DFT results

polar orthorhombic hafnium oxide [Pca21, #29], Ta_{Hf}–La_{Hf} center
functional: DFT-HSE06
remark: some electrons of La_Hf–Ta_Hf(-5) may be the host's own; La_Hf–Ta_Hf(-5) may not be converged; some electrons of Ta_Hf(-4) may be the host's own
pairing energy (La_{Hf}^- + Ta_{Hf}^4- ⇌ (La_{Hf}–Ta_{Hf})^5-, energy cost of separating the pair): -0.19 eV